DFT results

an α-In2Se3-type monolayer of Al2Se2Te (Se-Al-Se-Al-Te from the bottom) (the polar form is the one with its fourfold metal below, in a form with sixfold metals and the middle anion centred (AbCaB), on the polar form's lattice) was studied in LDA (remark: not checked against measurements; the gap closes away from the polar form, so it's sensitive to the k-mesh), where its E − E_polar equals 249.64 meV per 5-atom cell.